DFT results

crystal, space group, system, functional, distance between W and its nearest neighbor As in the +1 charge state [Å], "W off-site displacement, q = +1 [Å]", distance between W and its nearest neighbor As in the 0 charge state [Å], "W off-site displacement, q = 0 [Å]", distance between W and its nearest neighbor As in the -1 charge state [Å], "W off-site displacement, q = -1 [Å]"
ordered In0.25Al0.75As, "P-43m, No. 215", "substitutional W on the In site, alloy with ordered site occupancies", HSE, 2.48, 0.02, 2.51, 0.07, 2.53, 0.01